Calculated properties

PET-OMAD-S (machine-learned potential) run on trigonal BaSi2 in P-3m1, trigonal, neutral Ba monovacancy (V_{Ba}), supercell of 27 atoms, under barium-rich conditions finished: formation energy E_f = 2.40 eV
SevenNet-l3i5+D3(BJ) (machine-learned potential) run on In3Al4AsSb6 in R3m, rhombohedral, neutral Cu interstitial defect (Cu_{i}), 42 atoms per supercell, pure elements as reference finished: formation energy E_f = 0.93 eV
MACE-MPA-0 (machine-learned potential) run on MgInBr3 in Pnma, orthorhombic, neutral In antisite on the Mg site (In_{Mg}), 40 atoms per supercell, pure elements as reference finished: formation energy E_f = 2.63 eV
PET-OMAD-S (machine-learned potential) run on Ga2NAs in Cm, monoclinic, neutral Ga monovacancy (V_{Ga}) (next to 1 N), 32 atoms per supercell, pure elements as reference finished: formation energy E_f = 1.36 eV